Stillinger-Weber (force field) gives Hg6S3Se2Te (space group P3m1) (remark: without LO-TO splitting) an ω_max(Γ) of 338 cm^-1.

r2SCAN gives PtMg2Ba (space group No. 160) a ΔEf of -0.5 eV atom⁻¹.

PBEsol gives YAsTe (space group No. 129) (under 4.5 GPa pressure) a length of lattice vector a of 3.956 Å, a cell length c of 8.741 Å, a mass density of 7.074 g/cm³, an average nearest-neighbor distance ⟨dNN⟩ of 2.923 Å, a minimum first-shell distance around As of 2.797 Å and a d_max from As to its first coordination shell of 2.971 Å.

PBEsol+D3(BJ) predicts that AuSr2O4 (space group No. 139) has a theoretical E_gap of 0.0 eV.

HSE06 gives ZrWC2 (space group No. 174) a ΔEf of 0.0 eV atom⁻¹.

PBEsol gives Zn2SiSeS3 (space group No. 1) a lowest ω_opt(Γ) (< 0 if imaginary) of 90.21 cm^-1.

PBEsol gives Fe3RuPt8 (space group C2/m) (remark: not the ground state) a mass density of 17.95 g/cm³, an average nearest-neighbor distance ⟨dNN⟩ of 2.642 Å, a length of lattice vector a of 7.649 Å, a length of lattice vector b of 7.670 Å, a cell length c of 6.075 Å and a conventional-cell β of 108.3 °.

PET-MAD-S 1.6 (machine-learned potential) gives CsClF2 (space group No. 166) a ΔEf of -1.8 eV atom⁻¹.